First-principles data

transition-state theory on RPBE with rev-vdW-DF2's prefactor predicts that a single Sn adatom on the adsorbate-free Ti-terminated TiN(111) face (remark: the same calculation in r2SCAN+rVV10 missed its lab check on barriers; the program warned about an electronic state; the slab's magnetism may be an artefact; only a scale, as the barrier is under 3 kT) has a rate per path of hopping in the easiest direction (250 °C) of 1.5e+11 s⁻¹ and a rate per path of hopping in the easiest direction (400 °C) of 2.5e+11 s⁻¹. transition-state theory on rev-vdW-DF2 with r2SCAN+rVV10's prefactor gives a single Au adatom on bare NiAl(110) (remark: the same calculation in r2SCAN+rVV10 missed its lab check on barriers) a rate per path of hopping in the easiest direction (25 °C) of 1.7e+07 s⁻¹, a rate per path of hopping in the easiest direction (100 °C) of 1.6e+08 s⁻¹, a rate per path of hopping in the easiest direction (250 °C) of 2.1e+09 s⁻¹ and a rate per path of hopping in the easiest direction (400 °C) of 8.7e+09 s⁻¹. transition-state theory on r2SCAN+rVV10 gives an individual silver atom adsorbed on the (111) surface of iridium under an equibiaxial compressive strain of 3% (remark: not checked against measurements; only a scale, as the barrier is under 3 kT) a rate per path of hopping in the easiest direction (100 °C) of 6.7e+10 s⁻¹, a rate per path of hopping in the easiest direction (250 °C) of 1.6e+11 s⁻¹ and a rate per path of hopping in the easiest direction (400 °C) of 2.5e+11 s⁻¹. transition-state theory on RPBE predicts that a single platinum adatom on a pseudomorphic copper monolayer on platinum (111) (remark: not checked against measurements; the added element's arrangement is assumed; the prefactor is assumed, and may be tenfold off) has a rate per path of hopping in the easiest direction (25 °C) of 8.9e+10 s⁻¹ and a rate per path of hopping in the easiest direction (100 °C) of 2.6e+11 s⁻¹. transition-state theory on rev-vdW-DF2 with r2SCAN+rVV10's prefactor predicts that an isolated Al adatom on monolayer WSe2 under 1.5% biaxial tensile strain (remark: the same calculation in r2SCAN+rVV10 missed its lab check on barriers; the program warned about an electronic state) has a rate per path of hopping in the easiest direction (25 °C) of 1.4e+10 s⁻¹, a rate per path of hopping in the easiest direction (100 °C) of 5.4e+10 s⁻¹, a rate per path of hopping in the easiest direction (250 °C) of 2.5e+11 s⁻¹ and a rate per path of hopping in the easiest direction (400 °C) of 5.9e+11 s⁻¹. transition-state theory on r2SCAN+rVV10 predicts that one Pt adatom on a single-layer h-BN sheet (remark: this method missed its lab check on barriers) has a rate per path of hopping in the easiest direction (25 °C) of 12 s⁻¹, a rate per path of hopping in the easiest direction (100 °C) of 2100 s⁻¹, a rate per path of hopping in the easiest direction (250 °C) of 750000 s⁻¹ and a rate per path of hopping in the easiest direction (400 °C) of 2e+07 s⁻¹. transition-state theory on RPBE with r2SCAN+rVV10's prefactor gives an individual platinum atom adsorbed on the (110) surface of molybdenum under an equibiaxial compressive strain of 3% (remark: not checked against measurements) a rate per path of hopping in the easiest direction (25 °C) of 2300 s⁻¹, a rate per path of hopping in the easiest direction (100 °C) of 130000 s⁻¹, a rate per path of hopping in the easiest direction (250 °C) of 1.3e+07 s⁻¹ and a rate per path of hopping in the easiest direction (400 °C) of 1.6e+08 s⁻¹. transition-state theory on PBEsol with r2SCAN+rVV10's prefactor gives a Cu adatom on Nb(100) (remark: the same calculation in r2SCAN+rVV10 missed its lab check on barriers) a rate per path of hopping in the easiest direction (25 °C) of 0.64 s⁻¹, a rate per path of hopping in the easiest direction (100 °C) of 220 s⁻¹, a rate per path of hopping in the easiest direction (250 °C) of 180000 s⁻¹ and a rate per path of hopping in the easiest direction (400 °C) of 7.2e+06 s⁻¹. transition-state theory on RPBE with PBEsol's prefactor predicts that a Sb adatom on Rh(111) (remark: the same calculation in r2SCAN+rVV10 missed its lab check on barriers) has a rate per path of hopping in the easiest direction (25 °C) of 5.7e+08 s⁻¹, a rate per path of hopping in the easiest direction (100 °C) of 2.9e+09 s⁻¹, a rate per path of hopping in the easiest direction (250 °C) of 1.9e+10 s⁻¹ and a rate per path of hopping in the easiest direction (400 °C) of 5.4e+10 s⁻¹. transition-state theory on RPBE predicts that a Ti adatom on Ni(100) (remark: the same calculation in r2SCAN+rVV10 missed its lab check on barriers) has a rate per path of hopping in the easiest direction (25 °C) of 160 s⁻¹, a rate per path of hopping in the easiest direction (100 °C) of 19000 s⁻¹, a rate per path of hopping in the easiest direction (250 °C) of 4.2e+06 s⁻¹ and a rate per path of hopping in the easiest direction (400 °C) of 8.4e+07 s⁻¹. transition-state theory on r2SCAN+rVV10 with PBEsol's prefactor gives a single Re adatom on Hf(0001) (remark: this method missed its lab check on barriers; the program warned about an electronic state; the slab's magnetism may be an artefact; only a scale, as the barrier is under 3 kT) a rate per path of hopping in the easiest direction (400 °C) of 1.7e+11 s⁻¹. transition-state theory on RPBE with r2SCAN+rVV10's prefactor gives an isolated W adatom on Ta(110) with 25% Ir in the top layer (remark: not checked against measurements; the added element's arrangement is assumed) a rate per path of hopping in the easiest direction (25 °C) of 8.4e-18 s⁻¹, a rate per path of hopping in the easiest direction (100 °C) of 7.9e-12 s⁻¹, a rate per path of hopping in the easiest direction (250 °C) of 5e-05 s⁻¹ and a rate per path of hopping in the easiest direction (400 °C) of 0.30 s⁻¹. transition-state theory on RPBE with r2SCAN+rVV10's prefactor predicts that a Fe adatom on Ru(0001) (remark: the same calculation in r2SCAN+rVV10 missed its lab check on barriers) has a rate per path of hopping in the easiest direction (25 °C) of 1.7e+08 s⁻¹, a rate per path of hopping in the easiest direction (100 °C) of 1.2e+09 s⁻¹, a rate per path of hopping in the easiest direction (250 °C) of 1.1e+10 s⁻¹ and a rate per path of hopping in the easiest direction (400 °C) of 3.8e+10 s⁻¹. transition-state theory on PBEsol with r2SCAN+rVV10's prefactor gives a Cu adatom on Ag(110) (remark: the same calculation in r2SCAN+rVV10 missed its lab check on barriers) a rate per path of hopping in the easiest direction (25 °C) of 2e+07 s⁻¹, a rate per path of hopping in the easiest direction (100 °C) of 2.1e+08 s⁻¹, a rate per path of hopping in the easiest direction (250 °C) of 3e+09 s⁻¹ and a rate per path of hopping in the easiest direction (400 °C) of 1.3e+10 s⁻¹. transition-state theory on RPBE with r2SCAN+rVV10's prefactor predicts that Co/Cu(110) (single adatom, 1.5% biaxial tensile strain) (remark: not checked against measurements; the adatom is metastable, as it's lower once it enters or rearranges the surface) has a rate per path of hopping in the easiest direction (25 °C) of 1.8e+07 s⁻¹, a rate per path of hopping in the easiest direction (100 °C) of 2e+08 s⁻¹, a rate per path of hopping in the easiest direction (250 °C) of 3e+09 s⁻¹ and a rate per path of hopping in the easiest direction (400 °C) of 1.3e+10 s⁻¹. transition-state theory on r2SCAN+rVV10 gives a single Sb adatom on Co(0001) (remark: this method missed its lab check on barriers; the program warned about an electronic state; the prefactor is assumed, and may be tenfold off; only a scale, as the barrier is under 3 kT) a rate per path of hopping in the easiest direction (25 °C) of 5.3e+11 s⁻¹, a rate per path of hopping in the easiest direction (100 °C) of 1.1e+12 s⁻¹, a rate per path of hopping in the easiest direction (250 °C) of 2.7e+12 s⁻¹ and a rate per path of hopping in the easiest direction (400 °C) of 4.7e+12 s⁻¹. transition-state theory on rev-vdW-DF2 with r2SCAN+rVV10's prefactor gives an isolated Cu adatom on monolayer WS2 under 3% biaxial tensile strain (remark: the same calculation in r2SCAN+rVV10 missed its lab check on barriers) a rate per path of hopping in the easiest direction (25 °C) of 4.8e+09 s⁻¹, a rate per path of hopping in the easiest direction (100 °C) of 1.9e+10 s⁻¹, a rate per path of hopping in the easiest direction (250 °C) of 9.4e+10 s⁻¹ and a rate per path of hopping in the easiest direction (400 °C) of 2.3e+11 s⁻¹. transition-state theory on r2SCAN+rVV10 gives one adsorbed Y atom on the bare (10-10) surface of AlN (remark: this method missed its lab check on barriers) a rate per path of hopping in the easiest direction (25 °C) of 0.084 s⁻¹, a rate per path of hopping in the easiest direction (100 °C) of 51 s⁻¹, a rate per path of hopping in the easiest direction (250 °C) of 75000 s⁻¹ and a rate per path of hopping in the easiest direction (400 °C) of 4.3e+06 s⁻¹. transition-state theory on PBEsol with r2SCAN+rVV10's prefactor gives a single S adatom on Al(110) (remark: the same calculation in r2SCAN+rVV10 missed its lab check on barriers) a rate per path of hopping in the easiest direction (25 °C) of 3.3e+08 s⁻¹, a rate per path of hopping in the easiest direction (100 °C) of 2.2e+09 s⁻¹, a rate per path of hopping in the easiest direction (250 °C) of 1.9e+10 s⁻¹ and a rate per path of hopping in the easiest direction (400 °C) of 6.2e+10 s⁻¹. transition-state theory on PBEsol with r2SCAN+rVV10's prefactor predicts that an adsorbed Cr monomer on ML 1T-ZrS2 (remark: the same calculation in r2SCAN+rVV10 missed its lab check on barriers; a closer site of lower spin may have been missed) has a rate per path of hopping in the easiest direction (25 °C) of 0.0025 s⁻¹, a rate per path of hopping in the easiest direction (100 °C) of 3.0 s⁻¹, a rate per path of hopping in the easiest direction (250 °C) of 9500 s⁻¹ and a rate per path of hopping in the easiest direction (400 °C) of 830000 s⁻¹. transition-state theory on rev-vdW-DF2 with r2SCAN+rVV10's prefactor gives an adsorbed Ag monomer on ML 1T-HfS2 (remark: the same calculation in r2SCAN+rVV10 missed its lab check on barriers) a rate per path of hopping in the easiest direction (25 °C) of 3.4e+09 s⁻¹, a rate per path of hopping in the easiest direction (100 °C) of 1.1e+10 s⁻¹ and a rate per path of hopping in the easiest direction (250 °C) of 4.5e+10 s⁻¹. transition-state theory on RPBE with r2SCAN+rVV10's prefactor gives one adsorbed Mg atom on the bare (100) surface of TaC (remark: the same calculation in r2SCAN+rVV10 missed its lab check on barriers) a rate per path of hopping in the easiest direction (25 °C) of 1.6e+09 s⁻¹, a rate per path of hopping in the easiest direction (100 °C) of 6.8e+09 s⁻¹, a rate per path of hopping in the easiest direction (250 °C) of 3.6e+10 s⁻¹ and a rate per path of hopping in the easiest direction (400 °C) of 9e+10 s⁻¹. transition-state theory on PBEsol with r2SCAN+rVV10's prefactor predicts that an isolated Mo adatom on Mo-doped W(110) (25% substitution in the first layer) (remark: not checked against measurements; the added element's arrangement is assumed) has a rate per path of hopping in the easiest direction (25 °C) of 0.052 s⁻¹, a rate per path of hopping in the easiest direction (100 °C) of 28 s⁻¹, a rate per path of hopping in the easiest direction (250 °C) of 37000 s⁻¹ and a rate per path of hopping in the easiest direction (400 °C) of 2e+06 s⁻¹.